{"formula": "the gas-phase reaction VMe4 + NH3 → VMe3(NH2) + CH4", "xc": "ωB97M(2)//PBE0-D3(BJ)", "remark": "not checked against measurements", "ΔH_rxn at 298 K [kJ/mol]": -117.7}
{"formula": "gas-phase reaction Ni(acac)2 + H2 → NiH(acac) + Hacac", "case": "acac: acetylacetonato", "xc": "ωB97M(2)//PBE0-D3(BJ)", "remark": "not checked against measurements; a ground state's spin is unsure", "ΔH_rxn at 298 K [kJ/mol]": 202.0}
{"formula": "the gas-phase ligand exchange WCl6 + Si2H6 → WHCl5 + SiH3SiH2Cl", "xc": "PW6B95-D3(BJ)//ωB97X-D3(BJ)", "remark": "not checked against measurements", "ΔrH(298 K) [kJ/mol]": 1.8}
{"formula": "the gas-phase reaction SiBr3Cl → SiBr3 + Cl", "xc": "CCSD(T)//PBE0-D3(BJ)", "remark": "not checked against measurements", "ΔrH(298 K) [kJ/mol]": 435.5}
{"formula": "the gas-phase silylation Ru(CH3)Cp(CO)2 + SiH4 → Ru(SiH3)Cp(CO)2 + CH4", "xc": "ωB97M-V//ωB97X-D3(BJ)", "remark": "not checked against measurements", "ΔrH(298 K) [kJ/mol]": -129.3, "Gibbs free energy of reaction at 100 °C and 1 bar [kJ/mol]": -127.6, "Gibbs free energy of reaction at 200 °C and 1 bar [kJ/mol]": -126.9, "Gibbs free energy of reaction at 300 °C and 1 bar [kJ/mol]": -126.2, "Gibbs free energy of reaction at 400 °C and 1 bar [kJ/mol]": -125.4}
{"formula": "gas-phase reaction SnH3(NEtMe) → SnH4 + MeN=CHMe", "xc": "r²SCAN-D4//PBE0-D3(BJ)", "remark": "not checked against measurements", "ΔH_rxn at 298 K [kJ/mol]": 57.4}
{"formula": "the gas-phase reaction Zn(C2H5)(hfac) → Zn + CH3CH2OC(CF3)CHC(CF3)O", "case": "hfac: hexafluoroacetylacetonate", "xc": "rev-vdW-DF2//PBE0-D3(BJ)", "remark": "not checked against measurements", "ΔrH(298 K) [kJ/mol]": 157.8}
{"formula": "gas-phase silylation InCp + SiH4 → In(SiH3) + CpH", "xc": "ωB97M-V//ωB97X-D3(BJ)", "remark": "not checked against measurements", "ΔrH(298 K) [kJ/mol]": 153.3, "Gibbs free energy of reaction at 100 °C and 1 bar [kJ/mol]": 137.8, "Gibbs free energy of reaction at 200 °C and 1 bar [kJ/mol]": 133.6, "Gibbs free energy of reaction at 300 °C and 1 bar [kJ/mol]": 129.4, "Gibbs free energy of reaction at 400 °C and 1 bar [kJ/mol]": 125.2}
{"formula": "gas-phase reaction GaH2(nPr) → GaH3 + propene", "xc": "ωB97M-V//PBE0-D3(BJ)", "remark": "not checked against measurements", "ΔH_rxn at 298 K [kJ/mol]": 101.0, "ΔGr at 298 K and 1 bar [kJ/mol]": 60, "ΔGr at 500 K and 1 bar [kJ/mol]": 31, "ΔGr at 700 K and 1 bar [kJ/mol]": 3}
{"formula": "gas-phase reaction cyclo[CH(SiH3)CHCHCHCH] → Cp + SiH3", "xc": "RPBE//PBE0-D3(BJ)", "ΔrH(298 K) [kJ/mol]": 248.8}
{"formula": "gas-phase oxidative addition WCp2 + H2O → WHCp2(OH)", "xc": "PW6B95-D3(BJ)//ωB97X-D3(BJ)", "remark": "the same calculation in ωB97M-V missed its lab check on transition metals' reaction enthalpies; strong spin-orbit coupling is left out", "ΔrH(298 K) [kJ/mol]": -146.5}
{"formula": "the gas-phase reaction Cu(hfac)2 + H2O → Cu(OH)(hfac) + Hhfac", "case": "hfac: hexafluoroacetylacetonato", "xc": "PBE0-D3(BJ)", "remark": "not checked against measurements", "ΔH_rxn at 298 K [kJ/mol]": 117.3, "ΔS_rxn at 298 K and 1 bar [J/(mol K)]": 66}